| compound | space group | case | functional | result |
|---|---|---|---|---|
| CsInSb2As2 | C2221 | temperature: 600, bands: hse06, carriers: electrons, doping: 19 | perturbation theory (r²SCAN) | electronic permittivity, as AMSET was given it 9.1 |
| Nb3B2C2 | R-3m, No. 166 | spin-orbit: if heavy | anisotropic Eliashberg theory in r²SCAN | superconducting temperature by anisotropic Eliashberg theory in r2SCAN, with any correction for spin-orbit coupling 4.4 K |